Calculated properties

Q: What does PBE0@PBE give for Cd1 O6 Se2 Tl2 [#166]?
A: The theoretical band gap E$_g$ is 4.80 eV.